Calculated properties

- LiCuPaS3 (P21/m): DFT (r2SCAN) electrons per atom (filled shells, Cu 3d) 9.7, band centre from the valence band top (filled shells, Cu 3d) -3.45 eV, electrons per atom (filled shells, Pa 6d) 2.6, electrons per atom (filled shells, Pa 5f) 1.8, band centre from the valence band top (filled shells, Pa 5f) -1.81 eV, electrons per atom (filled shells, S 3p) 4.7
- Bi2Ge3S6 (C2/m): DFT (r2SCAN) electrons per atom (filled shells, Bi 6s) 1.9, band centre from the valence band top (filled shells, Bi 6s) -10.74 eV, electrons per atom (filled shells, Bi 6p) 2.2, electrons per atom (filled shells, Ge 4s) 1.9, band centre from the valence band top (filled shells, Ge 4s) -6.92 eV, electrons per atom (filled shells, Ge 4p) 1.8
- ScHfPd4Ga2 (P-6m2): DFT (r2SCAN) electrons per atom (filled shells, Sc 3d) 1.6, band centre from the Fermi level (filled shells, Sc 3d) -2.19 eV, electrons per atom (filled shells, Hf 5d) 2.7, band centre from the Fermi level (filled shells, Hf 5d) -2.72 eV, electrons per atom (filled shells, Pd 4d) 9.2, band centre from the Fermi level (filled shells, Pd 4d) -3.69 eV
- YAgZn17 (R3m): DFT (r2SCAN) electrons per atom (filled shells, Y 4d) 3.2, band centre from the Fermi level (filled shells, Y 4d) -2.09 eV, electrons per atom (filled shells, Ag 4d) 9.9, band centre from the Fermi level (filled shells, Ag 4d) -5.01 eV, electrons per atom (filled shells, Zn 3d) 10, band centre from the Fermi level (filled shells, Zn 3d) -7.83 eV
- ZnAu2(CN)8·8H2O (P-1): r2SCAN+rVV10 electrons per atom (filled shells, Zn 3d) 10, band centre from the valence band top (filled shells, Zn 3d) -3.17 eV, electrons per atom (filled shells, Au 5d) 9.0, band centre from the valence band top (filled shells, Au 5d) -4.77 eV, electrons per atom (filled shells, C 2p) 2.6, band centre from the valence band top (filled shells, C 2p) -3.14 eV
- Ti3RhAl2C (Fd-3m): DFT (r2SCAN) electrons per atom (filled shells, C 2p) 3.4, band centre from the Fermi level (filled shells, C 2p) -3.26 eV
- C9H10NO9Sm (P-1): r2SCAN+rVV10 electrons per atom (filled shells, N 2p) 3.7, band centre from the valence band top (filled shells, N 2p) -6.47 eV, electrons per atom (filled shells, H 1s) 0.5, band centre from the valence band top (filled shells, H 1s) -6.11 eV, electrons per atom (filled shells, Sm 5d) 1.2, band centre from the valence band top (filled shells, Sm 5d) -4.54 eV
- Fe5Co (P4/mmm): DFT (r2SCAN) electrons per atom (filled shells, Fe 3d) 6.8, band centre from the Fermi level (filled shells, Fe 3d) -2.48 eV, electrons per atom (filled shells, Co 3d) 7.8, band centre from the Fermi level (filled shells, Co 3d) -2.58 eV